First-principles data

We ran PBE on CuNi5Ru in #187 and found that its density ρ is 9.349 g cm⁻³, its avg. NN distance rNN is 2.508 Å, its lattice parameter a is 2.557 Å, its lattice constant c is 28.73 Å and its Ni-site bond length averaged over the 12 nearest neighbours is 2.536 Å.
We ran PBEsol on rock-salt LaO in #225 and found that its mean density of states in a window of roughly ±0.2 eV centred on EF is 0.487 states/eV per atom, its mean magnitude of the group velocity on the Fermi surface is 7.209 10⁵ m/s, its G_Hill is 70.38 GPa, its Hill Young's modulus EH is 181.0 GPa, its C11 is 281.9 GPa and its C12 is 70.10 GPa.
When W2NbTaSe8 in #25 (-2.4% (010) biaxial strain) is calculated with PBE+D3(BJ), the average volume per atom is 20 A^3/atom.
When mullite-type Al4Bi2O9 (-0.75% (001) biaxial strain) is calculated with LAK, the hole eff. mass (directional harmonic avg.) is 1.813 m_e.